Calculated properties

SiPS2 [P2/m], start: r²SCAN by G₀W₀@r²SCAN -> min. E_g^dir (G0W0, r2SCAN start) 2.69 eV, difference between the direct and fundamental band gaps (G0W0 from r2SCAN) 0.03 eV
tetragonal YOBr [P4/nmm] by G₀W₀@r²SCAN -> min. E_g^dir (G0W0, r2SCAN start) 6.71 eV, difference between the direct and fundamental band gaps (G0W0 from r2SCAN) 0.00 eV
monoclinic ZnSiO3 pyroxene by G₀W₀@r²SCAN -> min. E_g^dir (G0W0, r2SCAN start) 6.86 eV, difference between the direct and fundamental band gaps (G0W0 from r2SCAN) 0.24 eV
cubic GaInRb2F6 [Fm-3m] by G₀W₀@r²SCAN -> min. E_g^dir (G0W0, r2SCAN start) 6.57 eV, difference between the direct and fundamental band gaps (G0W0 from r2SCAN) 0.37 eV